Computed values

| crystal | symmetry | functional | calculated E<sub>g</sub> [eV] |
|---|---|---|---|
| Cd<sub>3</sub>HgZn<sub>3</sub>S<sub>7</sub> | R3m, no. 160 | DFT (PBEsol) | 0.6 |